First-principles data

According to r2SCAN, trigonal Te (P3121) (+2% biaxial strain in the (0001) plane, other dimensions held) has a mean electron effective mass of 0.13 electron masses. As measured, unstrained Te (P3121) has an electron mass of 0.08 m_e. According to PBEsol, Y2TaNbO8 (P2) has a mean electron effective mass of 2.60 electron masses. According to r2SCAN, Sc3GaN4 (P21/m) has a mean electron effective mass of 0.36 electron masses. According to r2SCAN, HfZrGe2O8 (I-4) (biaxially strained by -3% in the (001) plane) (remark: doubtful) has a mean electron effective mass of 1.10 electron masses. According to PBEsol, Ge2Si (Imma) (strained +0.75% in shear between [001] and [100]) has a mean electron effective mass of 0.19 electron masses. According to PBEsol, LaPb2TaO6 (R-3) has a mean electron effective mass of 0.45 electron masses. At the PBE level, Ag6BiSbSe6 (R3) shows a mean electron effective mass of 0.38 electron masses. According to GLLB-SC, Pb3HfZrTiO9 (P3m1) (+1% biaxial strain in the (0001) plane) has a mean electron effective mass of 0.57 electron masses. According to PBEsol, Hf2GeSiO8 (I-4) (biaxially strained by +2% in the (100) plane) has a mean electron effective mass of 1.11 electron masses. According to PBEsol, perovskite KZnF3 (Pm-3m) has a mean electron effective mass of 0.44 electron masses. According to optB88-vdW, MgCd3SSe3 (R3m) (strained +1.8% in shear between [1-100] and [11-20]) has a mean electron effective mass of 0.10 electron masses. According to WC, a sheet of Sb2SeTe2 (+0.75% uniaxial strain along a shortest lattice vector) has a mean electron effective mass of 0.10 electron masses.